4H-silicon carbide, Nb at the C position (Nb_C), 4H polytype, quasi-cubic (k) C site, charge +1, Nb relaxed off the site by DFT (r2SCAN) => on-site force constant of Nb (softest direction) 19.5 eV/Å², on-site force constant of Nb (intermediate direction) 30.4 eV/Å², on-site force constant of Nb (stiffest direction) 38.0 eV/Å²